DFT results

Task: estimate the r²SCAN+rVV10 result for C28H22N2O18Sm2 (P-1).
Answer: average volume per atom 9.6 Å³ per atom

Task: estimate the r²SCAN result for CsHgF4 (C2/c).
Answer: average volume per atom 20.3 Å³ per atom

Q: What does r²SCAN give for Ba2AuAl4Si3 (P-4m2)?
A: The average volume per atom is 22.0 Å³ per atom.

Q: What does r²SCAN give for MgGa2As2 (R-3m)?
A: The average volume per atom is 21.2 Å³ per atom.

Q: What does r²SCAN give for BaAg5In2 (Immm)?
A: The average volume per atom is 23.8 Å³ per atom.

Q: What does r²SCAN give for Sc3Pd5Zn (P6_3/mcm)?
A: The average volume per atom is 16.6 Å³ per atom.

Task: estimate the r²SCAN result for La15Ge9O (P6_3mc).
Answer: average volume per atom 29.2 Å³ per atom

Q: What does r²SCAN give for ScHf2Ru4Al (R-3m)?
A: The average volume per atom is 15.8 Å³ per atom.

Task: estimate the r²SCAN+rVV10 result for FrRbTiSe3 (C2/m).
Answer: average volume per atom 36.6 Å³ per atom

Task: estimate the r²SCAN result for Ba2Pb (Pnma).
Answer: average volume per atom 45.3 Å³ per atom

Q: What does r²SCAN give for NaPtIrO6 (P-31c)?
A: The average volume per atom is 13.0 Å³ per atom.

Q: What does r²SCAN give for Ca11Zn4In9 (Cmmm)?
A: The average volume per atom is 26.3 Å³ per atom.

Task: estimate the r²SCAN result for YAuZn4 (P-6m2).
Answer: average volume per atom 17.3 Å³ per atom

Task: estimate the r²SCAN result for ScPd2Si2 (P4/nmm).
Answer: average volume per atom 16.1 Å³ per atom

Task: estimate the r²SCAN+rVV10 result for C18H20N4O8 (P-1).
Answer: average volume per atom 9.0 Å³ per atom

Task: estimate the r²SCAN+rVV10 result for CaMgSnAs2 (Cmc21).
Answer: average volume per atom 25.8 Å³ per atom

Q: What does r²SCAN give for Ca2Al (C2/m)?
A: The average volume per atom is 34.6 Å³ per atom.

Task: estimate the r²SCAN result for iridium diboride (IrB2) (Pmmn).
Answer: average volume per atom 9.5 Å³ per atom

Task: estimate the r²SCAN+rVV10 result for Sr2Pd2Sb (C2/c).
Answer: average volume per atom 24.7 Å³ per atom

Task: estimate the r²SCAN+U result for PaZrMoO6 (P-31c).
Answer: average volume per atom 13.2 Å³ per atom

Task: estimate the r²SCAN+rVV10 result for Cs3PrEr2Te6 (C2/m).
Answer: average volume per atom 39.3 Å³ per atom

Q: What does r²SCAN give for Sr6Al2Bi (Immm)?
A: The average volume per atom is 39.7 Å³ per atom.

Q: What does r²SCAN give for SrAg3Pd4O12 (Im-3)?
A: The average volume per atom is 11.4 Å³ per atom.

Q: What does r²SCAN give for Pd8Sb2Te (C2/m)?
A: The average volume per atom is 17.1 Å³ per atom.